At the PBE level, a (11-20)-oriented surface of ordered NaTa0.5Nb0.5O3 in R-3 (8.2 Å film) (remark: doubtful: it includes the strain energy of another functional's geometry) shows a γ_surf of 1.04 J/m2. At the PBE level, the (110) surface of InN in F-43m (7.1 Å film) shows a γ_surf of 1.26 J/m2. According to PBE, a (11-20)-oriented surface of zirconium molybdenum nitride ZrMoN2 in P-6m2 (7.3 Å film) (remark: doubtful: it includes the strain energy of another functional's geometry) has a γ_surf of 2.05 J/m2. According to r2SCAN+SOC, a (100)-oriented surface of Sr-Hg compound Sr3Hg2 in P4/mbm (9.1 Å film) (remark: doubtful: it includes the strain energy of another functional's geometry) has a γ_surf of 0.55 J/m2. According to PBE, the (110) surface of Ti2CN in P4/mmm (6.4 Å film) has a γ_surf of 1.41 J/m2. At the SevenNet-l3i5 (machine-learned potential) level, a (001)-oriented surface of FeSi-type RuSi (7.0 Å film) shows a γ_surf of 1.80 J/m2. According to r2SCAN, a (100)-oriented surface of ordered Ge0.5Si0.5O2 in P-42_1m (4.4 Å film) (remark: doubtful: it includes the strain energy of another functional's geometry) has a γ_surf of 0.53 J/m2. At the EAM (force field) level, the (100) surface of WMo3 in C2/m (8.9 Å film) shows a γ_surf of 2.30 J/m2. According to MACE-MPA-0 (machine-learned potential), a (001)-oriented surface of Ta-W compound TaW2 in Fmmm (6.8 Å film) has a γ_surf of 3.33 J/m2. At the PBE level, a (110)-oriented surface of Fe-Co-Pd compound Fe2CoPd in P4/mmm (5.8 Å film) shows a γ_surf of 1.96 J/m2. At the r2SCAN level, a (11-20)-oriented surface of ordered Sn0.5Ge0.5Se in R3m (8.2 Å film) (remark: doubtful: it includes the strain energy of another functional's geometry) shows a γ_surf of 0.18 J/m2. According to PBEsol, the (11-20) surface of Pb4CdSTe4 in R3m (4.4 Å film) has a γ_surf of 0.22 J/m2. At the PW91 level, the (0001) surface of RhRu2 in P-3m1 (13.2 Å film) (remark: doubtful: it includes the strain energy of another functional's geometry) shows a γ_surf of 2.81 J/m2. At the PET-OMat-S (machine-learned potential) level, a (11-20)-oriented surface of ordered Ga0.4Al0.6As0.6Sb0.4 in R3m (8.3 Å film) shows a γ_surf of 0.51 J/m2. According to PBEsol, a (11-20)-oriented surface of Li-Ir compound LiIr in P-6m2 (4.0 Å film) has a γ_surf of 2.23 J/m2. At the SevenNet-l3i5+D3(BJ) (machine-learned potential) level, a (10-10)-oriented surface of indium gallium sulfide InGaS3 in R32 (7.3 Å film) shows a γ_surf of 0.17 J/m2. According to PET-OMAD-S (machine-learned potential), a (11-20)-oriented surface of Be4CdS3Se2 in R3m (5.4 Å film) has a γ_surf of 0.48 J/m2. At the PBEsol level, a (110)-oriented surface of rock salt GdN (8.7 Å film) shows a γ_surf of 2.15 J/m2. According to r2SCAN, the (11-20) surface of AgAl in R-3m (8.7 Å film) (remark: doubtful: it includes the strain energy of another functional's geometry) has a γ_surf of 0.94 J/m2. According to LDA, a (11-20)-oriented surface of GaInNAs in P3m1 (5.6 Å film) (remark: doubtful: it includes the strain energy of another functional's geometry) has a γ_surf of 0.88 J/m2. According to PBE, the (100) surface of YSc4N5 in C2/m (14.1 Å film) has a γ_surf of 2.79 J/m2. According to PBE, a (100)-oriented surface of PbSiGe2 in Pmn2_1 (4.2 Å film) has a γ_surf of 0.56 J/m2. According to PET-MAD-S 1.6 (machine-learned potential), a (010)-oriented surface of orthorhombic RuZrP (5.8 Å film) has a γ_surf of 2.47 J/m2. According to r2SCAN+D3(BJ), a (010)-oriented surface of barium selenide BaSe2 in C2/c (4.8 Å film) has a γ_surf of 0.54 J/m2. According to r2SCAN, a (001)-oriented surface of strontium nickel oxide SrNiO2 in Cmcm (7.4 Å film) (remark: doubtful: it includes the strain energy of another functional's geometry) has a γ_surf of 0.90 J/m2. At the PET-MAD-S 1.6 (machine-learned potential) level, a (11-20)-oriented surface of TiSiC2 in R3m (8.0 Å film) shows a γ_surf of 2.09 J/m2. At the PBE level, the (100) surface of ZrO2 in P42/nmc (3.6 Å film) shows a γ_surf of 0.88 J/m2. Measurements on ZrO2 (tetragonal, P42/nmc) find a mean surface energy of 0.9 J/m² (nanostructure, surface enthalpy, nanocrystalline samples, area from XRD crystallite size, oxide melt solution calorimetry). At the PBEsol level, the (11-20) surface of GeSiC2 in R3m (6.3 Å film) shows a γ_surf of 2.02 J/m2. At the PBEsol level, a (100)-oriented surface of Ti-Au compound TiAu2 in I4/mmm (3.4 Å film) shows a γ_surf of 1.93 J/m2. According to PBE, a (10-10)-oriented surface of ordered In0.5Ga0.5AlO3 in P-3m1 (8.2 Å film) (remark: doubtful: it includes the strain energy of another functional's geometry) has a γ_surf of 0.92 J/m2. At the PBE level, a (110)-oriented surface of B2 AlCo (4.0 Å film) shows a γ_surf of 2.26 J/m2. According to LDA+U, a (001)-oriented surface of tetragonal scheelite VBiO4 (8.7 Å film) has a γ_surf of 0.77 J/m2.